Within PBE, GaAl₃O₆ in R32 is found to have a ΔE vs. R3 order of 7.613 meV per atom.